DFT results

1. zinc-blende gallium nitride, nickel-on-gallium substitution (Ni_Ga), 1 out of 16: HISS calculated largest gap near EF 2.948 eV, calculated HOMO-LUMO gap 2.948 eV, net spin magnetisation per cell 3 Bohr magnetons, maximum spin magnetic moment on a single atom 1.941 Bohr magnetons [experimental value: undoped GaN (zincblende, F-43m): band gap 3.3 eV (0 K, direct)]